DFT results

When ordered Mg0.75Cd0.25O (Pm-3m) ((110) plane strained biaxially by +2%, remaining dimensions unchanged) is calculated with GGA-PBEsol, the lowest zone-center optical phonon frequency (negative if imaginary) is 133.0 cm-1, the average high-frequency dielectric constant is 4.053 and the long-wavelength index of refraction (isotropic average) is 2.013.
We ran GGA-PBEsol on Ga2Se3 (R-3c) and found that its DOS(EF) is 0.018 states/eV per atom.
We ran r²SCAN on rutile MgF2 (P42/mnm) (+1.6% uniaxial strain along [110], other dimensions held) and found that its CBM effective mass is 0.53 m₀.
When hafnium tantalum selenide (HfTaSe4) (C2/m) is calculated with r²SCAN+rVV10, the DOS within ~0.2 eV of EF is 0.329 states/eV per atom.
When calcium copper fluoride (CaCuF3) (P2/m) is calculated with PET-MAD-S 1.6 (machine-learned potential), the V/N is 16.7 A^3/atom.
When Ti2V2Si3Pd (Pm) is calculated with PET-OMat-S (machine-learned potential), the G_VRH is 57.89 GPa, the VRH-averaged elastic modulus E is 154.1 GPa, the νH is 0.331, the isotropic aggregate VP is 6.467 km/s, the transverse acoustic velocity vT in polycrystalline form is 3.249 km/s and the ΘD (elastic) is 442.9 K.
We ran GGA-PBE on ordered Ge0.3Si0.7 (Cm) and found that its minimum first-shell coordination distance d_min of Ge is 2.420 Å and its largest Ge–ligand distance in the first coordination shell is 2.460 Å.
When ordered Mg0.5Zn0.5O (Cm) (uniaxial strain ε = +3% along [001]) is calculated with rigid-ion Morse (force field), the V/N is 11.9 A^3/atom.
We ran revPBE+D3(BJ) on AuIn intermetallic (P4/mmm) (uniaxial strain ε = +2% along [001]) and found that its DOS within ~0.2 eV of EF is 0.282 states/eV per atom, its E(ε) − E(0) is 3.129 meV/atom and its tension-positive uniaxial stress is 2.386 GPa.
We ran PBEsol+D3 on ordered K0.5Rb0.5Au (Fm-3m) (biaxially strained by -2.4% in the (001) plane) and found that its V/N is 27.7 A^3/atom.
We ran r²SCAN on InNO4 (P3121) and found that its D_calc is 5.367 g/cm^3, its average nearest-neighbor distance ⟨dNN⟩ is 1.510 Å, its lattice parameter a is 4.354 Å, its length of lattice vector c is 10.90 Å and its average N-site bond length (4 nearest neighbors) is 1.375 Å.
When indium gallium aluminum nitride (InGa3Al2N6) (P-4m2) (biaxially strained by +1.5% in the (001) plane) is calculated with revPBE+D3, the theoretical minimum direct energy gap is 1.425 eV.